Computed values

At the r2SCAN+rVV10 level, the reaction Si-C + HCl → Si-Cl + H-C of one molecule with one Si-C bond in a-SiCN:H (39 at.% H, Si36N22C28H54) (at one 1.89 Å bond picked for a low transition state and for a low product, with the attacked Si bonded to 1 H, 1 N and 2 C, and the leaving C to 1 H and 3 Si at angles of 90°, 110° and 146° to the bond, at the transition state) (remark: the glass is a bond-switching model; the highest of 2 saddles) shows a partial charge of the attacked silicon from Bader analysis of 2.67 e, a net atomic charge of the leaving C from Bader analysis of -1.43 e, a q_Bader(Cl of the molecule) of -0.78 e and a transferred-H Bader charge of 0.11 e.
At the r2SCAN+rVV10 level, the reaction Si-O + HBr → Si-Br + H-O of one molecule with one Si-O bond in amorphous SiO2 (at one 1.6 Å bond picked as typical, with the attacked Si bonded to 4 O, and the leaving O to 2 Si at an angle of 165° to the bond, before the molecule comes) (remark: a learned potential made the glass) shows a partial charge of the attacked silicon from Bader analysis of 3.26 e and a net atomic charge of the leaving O from Bader analysis of -1.65 e.
According to r2SCAN+rVV10, the reaction Si-O + H2O → Si-OH + H-O of one molecule with one Si-O bond in amorphous SiOₓ with x = 1.75 (modelled as Si40O70) (at one 1.64 Å bond picked for a low transition state and for a low product, with the attacked Si bonded to 3 O and 1 Si, and the leaving O to 2 Si at an angle of 139° to the bond, at the transition state) (remark: the glass is a bond-switching model) has a partial charge of the attacked silicon from Bader analysis of 2.56 e, a net atomic charge of the leaving O from Bader analysis of -1.56 e, a q_Bader(O of the molecule) of -1.43 e and a transferred-H Bader charge of 0.67 e.
According to r2SCAN+rVV10, the reaction Si-F + H2O → Si-OH + HF of one molecule with one Si-F bond in amorphous fluorinated silicon oxide (SiOF) with 7 at.% fluorine (simulation cell Si36F8O68) (at one 1.59 Å bond picked for a low transition state, with the attacked Si bonded to 1 F and 3 O, and the leaving F to 1 Si, in the product) (remark: the glass is a bond-switching model) has a partial charge of the attacked silicon from Bader analysis of 3.26 e and a q_Bader(O of the molecule) of -1.48 e.
At the r2SCAN+rVV10 level, the reaction Si-H + NH3 → Si-NH2 + H2 of one molecule with one Si-H bond in amorphous SiC:H with a hydrogen content of 42 at.% (simulation cell Si40C44H60) (at one 1.48 Å bond picked as typical, with the attacked Si bonded to 1 H, 1 C and 2 Si, and the leaving H to 1 Si, at the transition state) (remark: the glass is a bond-switching model; a higher saddle may lie on the way) shows a partial charge of the attacked silicon from Bader analysis of 0.82 e, a net atomic charge of the leaving H from Bader analysis of -0.55 e, a q_Bader(N of the molecule) of -1.50 e and a transferred-H Bader charge of 0.41 e.
According to r2SCAN+rVV10, the reaction Si-OH + H2 → Si-H + H2O of one molecule with one Si-OH bond in amorphous SiO2 with one OH group to six Si (modelled as Si36O75H6) (at one 1.62 Å bond picked for a low transition state, with the attacked Si bonded to 4 O, and the leaving O to 1 H and 1 Si at an angle of 118° to the bond, with the molecule beside it, before it reacts) (remark: the glass is a bond-switching model) has a partial charge of the attacked silicon from Bader analysis of 3.25 e, a net atomic charge of the leaving O from Bader analysis of -1.48 e, a Bader effective charge of the attacking H atom from the molecule of 0.00 e and a transferred-H Bader charge of 0.01 e.
At the r2SCAN+rVV10 level, the reaction Si-CH3 + H2 → Si-H + CH4 of one molecule with one Si-CH3 bond in methylated silica glass (SiCOH) with equal numbers of methyl groups and Si atoms (simulation cell Si22C22O33H66) (one representative bond, no molecule present yet, d(Si–C) = 1.84 Å, attacked Si bound to 3 O + 1 C, leaving C to 3 H + 1 Si, angles to the bond at C = 111°, 111°, 111°) (remark: the glass is a bond-switching model) shows a partial charge of the attacked silicon from Bader analysis of 3.16 e and a net atomic charge of the leaving C from Bader analysis of -0.76 e.
At the r2SCAN+rVV10 level, the reaction Si-O + H2 → Si-H + H-O of one molecule with one Si-O bond in SiCO glass without hydrogen (carbon content 9 at.%, represented by Si42C10O64) (single site picked for low TS energy, d(Si–O) = 1.67 Å, attacked Si coordination 4 O, leaving O coordination 2 Si, ∠Si–O–Si = 158°, results for the product) (remark: the glass is a bond-switching model) shows a partial charge of the attacked silicon from Bader analysis of 3.13 e, a net atomic charge of the leaving O from Bader analysis of -1.47 e, a Bader effective charge of the attacking H atom from the molecule of -0.66 e and a transferred-H Bader charge of 0.65 e.
According to r2SCAN+rVV10, the reaction Si-H + H2O → Si-OH + H2 of one molecule with one Si-H bond in silicon-rich hydrogenated amorphous silicon nitride (SiN:H) with 13% H (modelled as Si52N56H16) (at one 1.49 Å bond picked for a low transition state and for a low product, with the attacked Si bonded to 2 H and 2 N, and the leaving H to 1 Si, at the transition state) (remark: the glass is a bond-switching model) has a partial charge of the attacked silicon from Bader analysis of 2.99 e, a net atomic charge of the leaving H from Bader analysis of -0.56 e, a q_Bader(O of the molecule) of -1.46 e and a transferred-H Bader charge of 0.56 e.
According to r2SCAN+rVV10, the reaction Si-Si + HF → Si-F + H-Si of one molecule with one Si-Si bond in amorphous SiOₓ with x = 1.5 (modelled as Si44O66) (at one 2.37 Å bond picked for a low product, with the attacked Si bonded to 3 O and 1 Si, and the leaving Si to 2 O and 2 Si at angles of 99°, 109° and 117° to the bond, at the transition state) (remark: the glass is a bond-switching model; other bonds change too) has a partial charge of the attacked silicon from Bader analysis of 2.99 e, a net atomic charge of the leaving Si from Bader analysis of 2.02 e, a q_Bader(F of the molecule) of -0.74 e and a transferred-H Bader charge of -0.24 e.
According to r2SCAN+rVV10, the reaction Si-H + CH3OH → Si-OCH3 + H2 of one molecule with one Si-H bond in hydrogenated amorphous silicon nitride (SiN:H) with 20% H (modelled as Si44N62H26) (at one 1.48 Å bond picked for a low transition state, with the attacked Si bonded to 1 H and 3 N, and the leaving H to 1 Si, at the transition state) (remark: the glass is a bond-switching model) has a partial charge of the attacked silicon from Bader analysis of 3.03 e, a net atomic charge of the leaving H from Bader analysis of -0.58 e, a q_Bader(O of the molecule) of -1.30 e and a transferred-H Bader charge of 0.54 e.
At the r2SCAN+rVV10 level, the reaction Si-O + H2S → Si-SH + H-O of one molecule with one Si-O bond in Si27C18O45H54 model of organosilicate glass (SiCOH) with a methyl-to-silicon ratio of 2:3 (at one 1.62 Å bond picked as typical, with the attacked Si bonded to 3 O and 1 C, and the leaving O to 2 Si at an angle of 150° to the bond, before the molecule comes) (remark: the glass is a bond-switching model) shows a partial charge of the attacked silicon from Bader analysis of 3.16 e and a net atomic charge of the leaving O from Bader analysis of -1.64 e.
At the r2SCAN+rVV10 level, the reaction Si-N + NH3 → Si-NH2 + H-N of one molecule with one Si-N bond in hydrogenated amorphous silicon carbonitride (SiCN:H) with 21% H (modelled as Si46N32C26H28) (at one 1.79 Å bond picked for a low transition state and for a low product, with the attacked Si bonded to 1 H and 3 N, and the leaving N to 3 Si at angles of 89° and 120° to the bond, before the molecule comes) (remark: the glass is a bond-switching model) shows a partial charge of the attacked silicon from Bader analysis of 2.97 e and a net atomic charge of the leaving N from Bader analysis of -2.31 e.
According to r2SCAN+rVV10, the reaction Si-O + HF → Si-F + H-O of one molecule with one Si-O bond in boron-doped amorphous silica (4 B per 15 Si, Si30B8O72 supercell) (product of attack on a representative 1.63 Å Si–O bond, attacked Si initially coordinated by 4 O, leaving O by 2 Si at 124° to that bond) (remark: the glass is a bond-switching model) has a partial charge of the attacked silicon from Bader analysis of 3.27 e, a net atomic charge of the leaving O from Bader analysis of -1.44 e, a q_Bader(F of the molecule) of -0.86 e and a transferred-H Bader charge of 0.65 e.
At the r2SCAN+rVV10 level, the reaction Si-C + H2 → Si-H + H-C of one molecule with one Si-C bond in amorphous SiOCN with 11% H (modelled as Si40O40N18C10H14) (at one 1.93 Å bond picked as typical, with the attacked Si bonded to 1 O, 1 N and 2 C, and the leaving C to 4 Si at angles of 102°, 107° and 113° to the bond, at the transition state) (remark: the glass is a bond-switching model; other bonds change too) shows a partial charge of the attacked silicon from Bader analysis of 2.95 e, a net atomic charge of the leaving C from Bader analysis of -2.43 e, a Bader effective charge of the attacking H atom from the molecule of -0.51 e and a transferred-H Bader charge of 0.08 e.
At the r2SCAN+rVV10 level, the reaction Si-O + H2O → Si-OH + H-O of one molecule with one Si-O bond in P-doped silica glass (PSG, atomic P/Si = 1/8, Si32P4O74 supercell) (unreacted host alone, at one 1.62 Å bond selected for a low saddle-point energy, between the attacked Si (bonded to 4 O) and the leaving O (bonded to 2 Si, bond angle 132°)) (remark: the glass is a bond-switching model) shows a partial charge of the attacked silicon from Bader analysis of 3.27 e and a net atomic charge of the leaving O from Bader analysis of -1.62 e.
According to r2SCAN+rVV10, the reaction Si-O + H2 → Si-H + H-O of one molecule with one Si-O bond in BPSG with an atomic ratio B:P:Si = 3:2:14 (modeled as Si28B6P4O75) (product of attack on a representative 1.61 Å Si–O bond, attacked Si initially coordinated by 4 O, leaving O by 2 Si at 137° to that bond) (remark: the glass is a bond-switching model) has a partial charge of the attacked silicon from Bader analysis of 3.13 e, a net atomic charge of the leaving O from Bader analysis of -1.44 e, a Bader effective charge of the attacking H atom from the molecule of -0.66 e and a transferred-H Bader charge of 0.64 e.
At the r2SCAN+rVV10 level, the reaction Si-O + HF → Si-F + H-O of one molecule with one Si-O bond in amorphous Hf2Si2O5N2 (at one 1.64 Å bond picked for a low transition state and for a low product, with the attacked Si bonded to 3 O and 1 N, and the leaving O to 1 Si and 2 Hf at angles of 90° and 138° to the bond, before the molecule comes) (remark: a learned potential made the glass) shows a partial charge of the attacked silicon from Bader analysis of 3.18 e and a net atomic charge of the leaving O from Bader analysis of -1.52 e.
At the r2SCAN+rVV10 level, the reaction Si-O + H2O → Si-OH + H-O of one molecule with one Si-O bond in organosilicate glass (SiCOH) with CH2 as a quarter of its bridges (modelled as Si32C16O48H32) (at one 1.63 Å bond picked for a low transition state, with the attacked Si bonded to 3 O and 1 C, and the leaving O to 2 Si at an angle of 138° to the bond, in the product) (remark: the glass is a bond-switching model) shows a partial charge of the attacked silicon from Bader analysis of 3.14 e, a net atomic charge of the leaving O from Bader analysis of -1.50 e, a q_Bader(O of the molecule) of -1.48 e and a transferred-H Bader charge of 0.67 e.
According to r2SCAN+rVV10, the reaction Si-O + H2O → Si-OH + H-O of one molecule with one Si-O bond in Y2Si2O7 (amorphous) (at one 1.64 Å bond picked as typical, with the attacked Si bonded to 4 O, and the leaving O to 1 Si and 2 Y at angles of 97° and 124° to the bond, with the molecule beside it, before it reacts) (remark: a learned potential made the glass; other bonds change too) has a partial charge of the attacked silicon from Bader analysis of 3.22 e, a net atomic charge of the leaving O from Bader analysis of -1.54 e, a q_Bader(O of the molecule) of -1.34 e and a transferred-H Bader charge of 0.67 e.
At the r2SCAN+rVV10 level, the reaction Si-N + HF → Si-F + H-N of one molecule with one Si-N bond in Si3N4 (amorphous) (transition structure for attack on a 1.78 Å bond picked for a low-energy TS, target Si 4-fold coordinated by N, leaving N 3-fold by Si at 116° and 125° to the bond) (remark: a learned potential made the glass; the attacked bond doesn't fully break) shows a partial charge of the attacked silicon from Bader analysis of 3.05 e, a net atomic charge of the leaving N from Bader analysis of -2.18 e, a q_Bader(F of the molecule) of -0.80 e and a transferred-H Bader charge of 0.60 e.
At the r2SCAN+rVV10 level, the reaction Si-O + H2O → Si-OH + H-O of one molecule with one Si-O bond in amorphous Si4O5N2 (at one 1.62 Å bond picked as typical, with the attacked Si bonded to 3 O and 1 N, and the leaving O to 2 Si at an angle of 124° to the bond, at the transition state) (remark: a learned potential made the glass; the attacked bond doesn't fully break; a higher saddle may lie on the way) shows a partial charge of the attacked silicon from Bader analysis of 3.24 e, a net atomic charge of the leaving O from Bader analysis of -1.54 e, a q_Bader(O of the molecule) of -1.45 e and a transferred-H Bader charge of 0.69 e.
At the r2SCAN+rVV10 level, the reaction Si-C + NH3 → Si-NH2 + H-C of one molecule with one Si-C bond in a-SiBCN containing 8 at.% H (Si28B24N54C8H10 cell) (at one 1.93 Å bond picked for a low transition state, with the attacked Si bonded to 3 N and 1 C, and the leaving C to 2 B and 2 Si at angles of 95°, 112° and 129° to the bond, before the molecule comes) (remark: the glass is a bond-switching model) shows a partial charge of the attacked silicon from Bader analysis of 2.89 e and a net atomic charge of the leaving C from Bader analysis of -2.44 e.
According to r2SCAN+rVV10, the reaction Si-O + HF → Si-F + H-O of one molecule with one Si-O bond in Si2N2O (amorphous) (at one 1.63 Å bond picked for a low transition state, with the attacked Si bonded to 3 O and 1 N, and the leaving O to 2 Si at an angle of 120° to the bond, before the molecule comes) (remark: a learned potential made the glass) has a partial charge of the attacked silicon from Bader analysis of 3.19 e and a net atomic charge of the leaving O from Bader analysis of -1.62 e.